Calculated properties

We ran DFT (r2SCAN) on orthorhombic Y6NiZn5 intermetallic (#65) and found that its electron occupation of the 4d subshell per yttrium atom is 2.5, its occupied Y 4d band center relative to the Fermi level is -1.84 eV, its electron occupation of the 3d subshell per nickel atom is 8.9, its occupied Ni 3d band center relative to the Fermi level is -1.82 eV, its electron occupation of the 3d subshell per zinc atom is 9.9 and its occupied Zn 3d band center relative to the Fermi level is -7.27 eV.